Computed values

Formula	Symmetry	System	Method	Remark	Result
SiO$_{2}$(101) (α-cristobalite, OSiMe3: 2.4 nm⁻², OH: 2.4 nm⁻²)	-	Ta atom (bonded to 5 F, and to O of the surface) of intact adsorbed TaF5, surface coverage 0.61 nm⁻²	r2SCAN on r2SCAN+rVV10 geometries	one of several forms of this termination; less sure, as electrons probably drifted into a level that the hole pulls down	Bader charge of Ta with the core hole (hole charge included) 3.08 e; gain in QTAIM electron population of the adsorbate due to the core hole (exaggerates the charge transfer) 0.32
bare Ta(110)	-	surface Ta atom (bonded to 10 Ta, and to 2 C of the adsorbate; level with the adsorbate-free surface's top heavy atom; one of 2 alike) beside intact adsorbed hexafluoroacetylacetone (enol), coverage 0.81 per nm²	r2SCAN on r2SCAN+rVV10 geometries	-	Bader charge on Ta in the ground state 0.38 e; Bader charge of Ta with the core hole (hole charge included) -0.38 e; initial-state ΔBE(Ta 4f7/2) range across like atoms (max − min) 0.14 eV
NiSi2	Fm-3m	Ta on Ni's site	r²SCAN	-	Ta Bader charge 0.60 e; Ta magnetic moment 0.44 Bohr magnetons; defect relaxation volume 15.8 Å³; minimum Ta-Si distance 2.49 Å
Nb$_{4}$N$_{3}$	I4/mmm	Ta$_\text{Nb}$, lowest-energy inequivalent site	r²SCAN	-	Ta Bader charge 1.30 e; Ta magnetic moment 0 Bohr magnetons; defect relaxation volume -0.3 Å³; minimum Ta-N distance 2.13 Å
bare θ-TaN(0001), ending in Ta	-	surface Ta atom (bonded to 3 N, and to 2 F of the adsorbate; 0.1 Å above the adsorbate-free surface's top heavy atom) beside reacted MoF6 (split into F4Mo (on Ta) and 2 × F (on Ta)), surface coverage 1.12 nm⁻²	r2SCAN on r2SCAN+rVV10 geometries	the surface is metastable, as it has a lower form; other products may be lower	Bader charge on Ta in the ground state 1.23 e; Bader charge of Ta with the core hole (hole charge included) 0.67 e
monoclinic ZrO$_{2}$	P2$_{1}$/c	Sc$_\text{Zr}$–Ta$_\text{Zr}$ pair, charge 0, atom: Ta with 7 O at 1.94 to 2.24 Å, part of the defect	r²SCAN	-	ground-state Bader charge of Ta 2.93 e
a-Ta$_{2}$O$_{5}$ (4.7 OH/nm²)	-	surface Ta atom (bonded to 5 O, and to N of the adsorbate; 3.8 Å below the adsorbate-free surface's top heavy atom) beside intact adsorbed aniline, surface coverage 0.79 nm⁻²	r2SCAN on r2SCAN+rVV10 geometries	one small patch, and a learned potential made the glass; the surface is metastable, as it has a lower form	Bader charge on Ta in the ground state 2.92 e; Bader charge of Ta with the core hole (hole charge included) 2.79 e
hydrogen-passivated Si(111) surface with one H per outermost Si atom	-	Ta atom (bonded to 5 F and H) of intact adsorbed TaF5, surface coverage 0.87 nm⁻²	r2SCAN on r2SCAN+rVV10 geometries	-	Bader charge on Ta in the ground state 3.08 e
HfN	Fm-3m	Ta on Hf's site at the coherent twin boundary through the cations on (111)	r²SCAN	-	tantalum Bader net charge at the nearest site to the fault plane 1.46 e; nearest-neighbor distance of Ta on the site nearest the fault plane 2.285 Å; Bader charge of Ta far from the fault 1.69 e; nearest-neighbor distance of Ta far from the fault 2.277 Å; ΔV$_{rel}$ at a site remote from the fault plane -2.0 Å³